First-principles data

Cs2GaF5 [#123] by r2SCAN+rVV10 → magnetic moment per atom 0.0 μB/atom